Simulation summary

formula & symmetry & case & functional & remark & result & expt. \\
\hline
A15 Nb$_3$Al & Pm$\bar{3}$n & -3% isotropic strain within the (001) plane & RPBE & - & N(E) within ~0.2 eV of E$_F$ 1.182 states/eV per atom & - \\
Cd$_5$SSe$_2$Te$_2$ & R3m & - & Stillinger-Weber (force field) & - & incompressibility 49 GPa & - \\
RuNiGe4 & R-3m & -1% uniaxial strain along [11-20] & PET-MAD-S 1.6 (machine-learned potential) & - & mean atomic volume 16.0 Å3/atom & - \\
ordered Sn$_{0.1}$Si$_{0.4}$Ge$_{0.5}$ & I$\bar{4}$m2 & - & GFN1-xTB (tight binding) & - & Debye temperature derived from elastic moduli 330.9 K & - \\
LaGdRu$_6$Sn$_4$ & P6/mmm & - & MACE-MPA-0 (machine-learned potential) & without LO-TO splitting & highest-frequency Γ mode without LO–TO splitting 267 cm^-1 & - \\
In$_7$As$_3$PSb$_3$ & P1 & - & PET-OMat-S+D3(BJ) (machine-learned potential) & - & formation energy per atom -0.10 eV/atom & - \\
Pb$_4$Mg$_4$S$_7$Se & Cm & -1% isotropic strain within the (100) plane & CHGNet 0.3.0 (machine-learned potential) & doubtful: it relaxed to a cell whose proportions differ from the given one's by over 8% & mean atomic volume 27.6 Å3/atom & - \\
KLaZr$_2$O$_6$ & P4/mmm & using the KLaTi$_2$O$_6$ cell parameters & GGA-PBE & - & avg. NN distance r$_{NN}$ 2.116 Å; average Zr-site bond length (6 nearest neighbors) 1.984 Å & - \\
CuCd$_3$Zn$_2$O$_6$ & P3m1 & - & MACE-MPA-0 (machine-learned potential) & - & lowest optical-branch frequency at the BZ center (negative for an imaginary mode) 14.00 cm^-1 & - \\
rock-salt CdS & Fm$\bar{3}$m & - & GGA-PBEsol & - & longitudinal sound velocity v$_l$ (polycrystalline) 4.716 km s⁻¹; transverse wave speed c$_T$ in a polycrystalline solid 2.503 km s⁻¹; Debye temperature derived from elastic moduli 308.8 K & CdS (P63mc): Debye temperature 215 K (from elastic constants, low-temperature limit, T = 0); CdS (hexagonal, point group 6mm, P63mc): transverse speed of sound 1800 m/s (single crystal, shear mode); CdS (wurtzite, P63mc): longitudinal speed of sound 4.24 km/s \\
PbZn$_3$Se$_2$Te$_2$ & Cm & (010) in-plane biaxial strain of +2.4%, no out-of-plane cell relaxation & GGA-PBEsol & - & strain energy E$_s$ 8.353 meV/atom; direction-averaged in-plane stress σ$_{ip}$ (positive for tension) 2.040 GPa & - \\
LiTaF$_3$ & P6$_3$/mmc & - & GGA-PBE & - & formation energy per atom -1.91 eV/atom & - \\